As1 In3 Sb2 (P6_3mc, #186) | r2SCAN (remark: without LO-TO splitting) | highest zone-center phonon frequency: 209 cm⁻¹
Eu4 S1 Te3 (C2/m, #12) | HSE06 (remark: doubtful) | computed band gap: 1.0 eV
Bi4 Mn1 Ru1 (P2/m, #10) | PBEsol+SOC (remark: not the ground state) | density of states within about 0.2 eV of the Fermi level: 0.621 states/eV per atom | largest spin moment on one atom: 2.716 μB | largest orbital moment on one atom, in size: 0.083 μB
TiTaV2Ge2 (P4mm) | PBEsol | bulk modulus: 187 GPa